compound; space group; functional; result
La₂YIn₉; P4/mmm; DFT-r2SCAN; "La 5d projected DOS at the Fermi level (states/eV per La atom) 0.55; La 4f projected DOS at the Fermi level (states/eV per La atom) 0.15; Y 4d projected DOS at the Fermi level (states/eV per Y atom) 0.60; In 5s projected DOS at the Fermi level (states/eV per In atom) 0.11; In 5p projected DOS at the Fermi level (states/eV per In atom) 0.29"
half-Heusler HfRuSb; -; DFT-r2SCAN; "reflectivity at 450 nm 48 %; reflectivity at 550 nm 25 %; reflectivity at 633 nm 40 %; reflectivity at 650 nm 41 %"
LuPtP; P6̄m2; DFT-r2SCAN; "shear modulus 48.2 GPa; modulus of elasticity 130 GPa; Poisson's ratio 0.35; ρ_calc 12.2 g/cc; bulk modulus 134 GPa; AU 0.61"
Sb₃AsSe₆; P2₁/m; r2SCAN + SOC; "energy separation of the spin-split valence bands 0.00 meV; valence-band linear Rashba/Dresselhaus spin-splitting coefficient 0.00 eV Å; conduction-band spin splitting 0.00 meV; spin-splitting coefficient α for conduction electrons 0.00 eV Å"